rev-vdW-DF2 run on NH3* on Ir(111) (remark: this method missed its lab check) finished: adsorption energy (negative if bound) = -1.30 eV
ωB97M-V//r²SCAN+rVV10 run on Ga(NMe2)3 adsorbed on α-cristobalite SiO2(101) with 4.9 single silanols per nm², 0.61 intact molecules per nm² (remark: the same calculation in r2SCAN+rVV10 missed its lab check; counts from the monomer, though the vapour can be largely dimers; at best metastable, as a reacted form is lower in r2SCAN+rVV10) finished: adsorption energy (negative if bound) = -1.30 eV
rev-vdW-DF2 run on CH3CCH adsorbate on a Si/Ti-terminated (131) slab of C54-type TiSi2 (bulk axes a < b < c) (remark: this method missed its lab check) finished: adsorption energy (negative if bound) = -2.79 eV, formation energy (against CH4(g) and H2(g)) = 2.05 eV
r²SCAN+rVV10 run on atomic I adsorbed on hydroxylated α-Al2O3(0001), with 15.3 bridging OH per nm², surface concentration 0.73E14 cm-2 (remark: not checked against measurements) finished: adsorption energy (negative if bound) = -0.86 eV, adsorption energy (against half a free I2 molecule) = 0.18 eV
rev-vdW-DF2 run on atomic Cl adsorbed on Si-terminated PtSi(011) (axes b < a < c) (remark: this method missed its lab check) finished: adsorption energy (negative if bound) = -3.82 eV, formation energy (against HCl(g) and H2(g)) = -1.54 eV
r²SCAN+rVV10 run on Si2H6 on the bare TiN(100) surface, 0.86 intact molecules per nm² (remark: this method missed its lab check) finished: adsorption energy (negative if bound) = -1.11 eV
RPBE-D3//r²SCAN+rVV10 run on NH2 on pristine hexagonal wurtzite ZnO(10-10), 0.75 intact molecules per nm² (remark: not checked against measurements; a self-trapped state could be lower; the gap nearly closes, so it's sensitive to the cell and method) finished: adsorption energy (negative if bound) = -1.68 eV
RPBE-D3//r²SCAN+rVV10 run on SiMe2(NMe2)2 adsorbed on hydroxylated monoclinic ZrO2(-111), with 4.5 bridging OH per nm², 0.75 intact molecules per nm² (remark: not checked against measurements; a bond of the surface opens) finished: adsorption energy (negative if bound) = -1.31 eV
ωB97M-V//r²SCAN+rVV10 run on GaMe3 adsorbed on a free monolayer of WSe2, 0.66 intact molecules per nm² (remark: not checked against measurements) finished: adsorption energy (negative if bound) = -0.58 eV
ωB97M-V//r²SCAN+rVV10 run on SiH(NMe2)3 adsorbed on amorphous Si3N4 with 4.3 NH2 and 4.3 NH per nm², 0.86 intact molecules per nm² (remark: not checked against measurements; one small patch, and a learned potential made the glass; the surface is metastable, as it has a lower form) finished: adsorption energy (negative if bound) = -0.91 eV
ωB97M-V//r²SCAN+rVV10 run on CH4 on the bare In0.5Ga0.5As(110) surface, 0.69 intact molecules per nm² (remark: the same calculation in r2SCAN+rVV10 missed its lab check; the alloy is an ordered stand-in) finished: adsorption energy (negative if bound) = -0.25 eV
rev-vdW-DF2//r²SCAN+rVV10 run on EtOH adsorbed on 4H-SiC(0001), with one H on each top Si atom, 1.02 intact molecules per nm² (remark: not checked against measurements) finished: adsorption energy (negative if bound) = -0.21 eV
RPBE//rev-vdW-DF2 run on CO adsorbed on Ru(10-15) (remark: the same calculation in rev-vdW-DF2 missed its lab check) finished: adsorption energy (negative if bound) = -1.42 eV, formation energy (against CH4(g), H2O(g) and H2(g)) = 1.30 eV
r²SCAN+rVV10//rev-vdW-DF2 run on Al(C2H5)Cl2(ads) on NiAl(110) with Al/Ni termination (remark: the same calculation in rev-vdW-DF2 missed its lab check) finished: adsorption energy (negative if bound) = -1.78 eV, formation energy (against Al(s), CH4(g), HCl(g) and H2(g)) = -2.45 eV
ωB97M-V//r²SCAN+rVV10 run on SiH2I2 adsorbate on a clean amorphous InGaZnO4 substrate, 0.86 intact molecules per nm² (remark: not checked against measurements; one small patch, and a learned potential made the glass; at best metastable, as a reacted form is lower in r2SCAN+rVV10) finished: adsorption energy (negative if bound) = -1.71 eV
optB88-vdW//rev-vdW-DF2 run on CH3CH2CH3(ads) on CoAl(110) with Al/Co termination (remark: the same calculation in rev-vdW-DF2 missed its lab check) finished: adsorption energy (negative if bound) = -0.41 eV, formation energy (against CH4(g) and H2(g)) = 0.93 eV